We ran LAK on r²SCAN geometries on 4H-SiC (P63mc) with Be on 6.25% of the C sites (3.0×10²¹ cm⁻³) (periodic array of neutral dopants, site beside 4 Si (quasi-cubic), at the undoped r2SCAN lattice, site symmetry 3m, no spin-orbit coupling) (remark: not checked against measurements; another form is close in energy, and other methods may prefer it) and found that its change in CBM energy due to doping, with the host atom cores as reference is 0.184 eV, its remaining spectral weight at the bottom of the conduction band is 93 %, its Be character of the CBM is 1.9 % and its CBM exchange splitting ΔEex (minority − majority) is 0.016 eV.